Calculated properties

Within DFT (r2SCAN), an B atom inserted into amorphous MoN (optimized from starting points in the largest free-volume pockets, avg. over sites) (remark: a learned potential made the glass) is found to have an electrons lost by B at the lowest-barrier hop's transition state (Bader analysis) of 1.54 e, a Bader volume of B at the saddle point of the lowest-barrier hop of 4.0 Å3, a magnetic moment of B at the saddle point of the jump with the lowest migration barrier of 0 μB and a d_min(B–X), X = any atom, at the lowest-energy-barrier saddle point of 1.43 angstrom.
A B atom (in BCl2; bonded to 2 Cl, and to C of the surface) of reacted BCl3 (split into BCl2 (on C and Si) and Cl (on Si)) on bare (11-20) face of 4H-SiC (areal coverage of 0.93 per square nanometer) was studied in r²SCAN on r²SCAN+rVV10 geometries (remark: other products may be lower), where its net Bader charge of the boron atom in the ground state equals 1.97 e.